At the PBE level, RuCoSi4 in R-3m (at 8 GPa) shows a mean atomic volume of 13.5 Å³ per atom.